GGA-PBE gives Sr2SBr2 in Ibam a calculated band gap of 3.1 eV.